First-principles data

Formula	Case	Method	Remark	Passivation reaction energy (negative if exothermic) exchanging atoms with F2 molecules and O2 molecules (Fermi level at mid-gap of monolayer MoS2) [eV]
Hf–F group in place of an Hf–O• dangling bond near the interface of amorphous HfO2 on monolayer MoS2	2.0 Å from interface 1 on the amorphous HfO2 side	HISS	one site in one model; not checked against measurements	-3.85